First-principles data

Crystal & Space group & Functional & Result \\
\hline
Na$_2$PtF$_6$ (sodium hexafluoroplatinate) & P4$_2$/mnm, No. 136 & r2SCAN & mean Bader charge (Na) 0.91 e; mean Bader charge (Pt) 2.05 e; mean Bader charge (F) -0.65 e \\
PtLu$_2$ & Pnma, No. 62 & r2SCAN & reflectance (450 nm) 45 %; reflectance (550 nm) 50 %; reflectance (633 nm) 49 %; reflectance (650 nm) 48 % \\
Rb2TcBr5F & I4mm & r2SCAN+rVV10 & net moment 0.00 μB per atom \\
Pb$_3$GeSe$_4$ & R3m, No. 160 & r2SCAN shifted to the HSE06 gap + spin-orbit coupling & theoretical onset above band gap 0.09 eV; onset of direct absorption at 10 per μm 1.28 eV; direct absorption at 589 nm 35 per μm; efficiency of an ideal solar cell 0.5 μm thick by direct absorption 10.4 % \\